Computed values

With r2SCAN meta-GGA, we obtain for a carbon dopant on an oxygen site complexed with a hydrogen interstitial defect (C$_{\mathrm{O}}$–H$_{\mathrm{i}}$) in monoclinic HfO$_2$ (O site in a shell of 3 Hf, mean radius 2.08 Å, charge states +1 and 0 with net moments of 0 μB and 1 μB respectively) (remark: it has rearranged away from the named sites; a lower electronic state was found; one charge is never the lowest (negative U); the carrier changes its orbital on the way; one vibration describes it poorly; from an extrapolated curve; such barriers missed their lab check, and real ones can be far lower) a height of the crossing point above the initial-state minimum in the configuration coordinate diagram, electron capture at q = +1 of 0.20 eV and a Marcus activation energy for electron capture by the defect in charge state +1 of 0.00 eV.